HSE06 on r²SCAN geometries predicts that a Ga atom (bonded to 5 O; to 4 O without the defect; 3.90 Å from the defect) at interstitial H (charge -1; as H on metal; nearest metals Ga at 1.7 Å, Zn at 1.8 Å, Ga at 2.9 Å, Zn at 2.9 Å and Ga at 3.2 Å) in InGaZnO4 in the amorphous phase (remark: such values missed their lab check; a learned potential made the glass; usually not the lowest form at this charge) has a quadrupole interaction constant C_Q of the ⁷¹Ga nucleus of 27.6 MHz.